1. isolated neutral Al–Ti atom pair, Ti → Al (at rest), vs. E_lab, classical scattering on the repulsive part of V(r), lowest state found: scalar-relativistic r2SCAN (remark: not checked against measurements) Sn(E = 277 eV) 404 eV Å², Sn(E = 832 eV) 671 eV Å², Sn(E = 2774 eV) 979 eV Å², Sn(E = 8322 eV) 1310 eV Å²
2. Sc3PbB (Pm-3m), r2SCAN structure: DFT (PBEsol) vF (Fermi-surface average) 2.64 ×10⁵ m/s
3. gaseous Co(SiH3)(CO)2, name: dicarbonyl(silyl)cobalt: ωB97M-V//ωB97X-D3(BJ) (remark: not checked against measurements; a ground state's spin is unsure; spin-contaminated) vertical ionization energy 8.17 eV, vertical electron affinity 1.14 eV
4. bare Ge(100), with buckled dimers (p(2×2)), C atom (bonded to H, N and C; one of 2 alike) of intact adsorbed pyridine, coverage 0.78 per nm²: r2SCAN ΔSCF on r2SCAN+rVV10 geometries (remark: not checked against measurements; less sure, as electrons probably drifted into a level that the hole pulls down) core-level C 1s binding-energy shift (relative to C bonded to H, N and C in gaseous pyridine) -0.70 eV, final-state (screening) part of the C 1s shift (relative to C bonded to H, N and C in gaseous pyridine) -2.65 eV